Simulation summary

With r2SCAN, we obtain for molybdenum dissolved at low concentration in Zr2CN [R-3m, #166] a heat of solution of Mo on Zr's site of 0.63 eV, a heat of solution of Mo on Zr's site at saturation of 0.95 eV and a change of volume by one atom of Mo on Zr's site of -4.3 Å³.